We ran DFT-LDA on InBP2 in P-4m2 and found that its average volume per atom is 17.1 Å³ per atom. We ran PET-OMat-S (machine-learned potential) on TaVC in P3m1 and found that its average volume per atom is 12.5 Å³ per atom.